DFT results

## PbCu2O2 (space group C2/c)
r2SCAN+U results
formation energy: -0.87 eV per atom